At the r²SCAN+rVV10 level, C15H12Au2Cl6N4 [P-1, triclinic] shows a closest C–H contact distance of 1.08 Å, a closest C–N contact distance of 1.33 Å, a nearest-neighbour N–N distance of 1.36 Å, a nearest-neighbour C–C distance of 1.38 Å, a closest Au–N contact distance of 2.04 Å and a closest Au–Cl contact distance of 2.27 Å.
According to r²SCAN, MgRh6Si4 [P-6m2, hexagonal] has a plasma energy of 3.43 eV, a root-mean-square Fermi velocity of 4.38 ×10⁵ m/s, a ρλ of 19.5 ×10⁻¹⁶ Ω m², a minimum plasma frequency of 3.26 eV, a maximum plasma frequency of 3.75 eV and a ρλ product along the best axis of 16.4 ×10⁻¹⁶ Ω m².
At the r²SCAN+rVV10 level, Rb3P2Cl9 [P-3m1, trigonal] shows an effective mass of holes in the a–b plane of 1.4 mₑ and a c-axis hole effective mass of 0.45 mₑ.
According to r²SCAN+U shifted to the HSE06 gap, Ca6Ni5O15 [P2_1, monoclinic] has a calculated E_onset − Eg of 0.05 eV, an optical absorption edge at 10 μm⁻¹ (direct transitions only) of 3.18 eV, a direct absorption coefficient at 589 nm of 0.00 per μm and a photovoltaic efficiency limit of a 0.5 μm film from direct optical transitions of 9.5 %.
According to r²SCAN, LiBa2PuO6 [Fm-3m] has a mean atomic volume of 14.5 Å³/atom.
At the r²SCAN level, Ca2MgNi4Ge3 [P-4m2, tetragonal] shows a DOS at the Fermi level of 0.61 per eV per atom.
According to r²SCAN+U, Ba2CuMn2F14 [C2/c] has a F 2p electron count per atom (filled states) of 5.6 and a centroid of the occupied F 2p PDOS (E_VBM = 0) of -2.65 eV.
According to r²SCAN, Y3Mg2Pd3 [P6_3/mcm, hexagonal] has a plasma energy of 2.70 eV, a root-mean-square Fermi velocity of 2.93 ×10⁵ m/s, a ρλ of 22.2 ×10⁻¹⁶ Ω m², a minimum plasma frequency of 2.70 eV, a maximum plasma frequency of 2.71 eV and a ρλ product along the best axis of 19.9 ×10⁻¹⁶ Ω m².